At the vdW-DF-C09 level, Cu substituting for Sn in ilmenite-type ZnSnO3 (substituted fraction x = 1/8) (remark: doubtful: it includes the strain energy of another functional's geometry) shows an energy of substitution of 4.76 eV.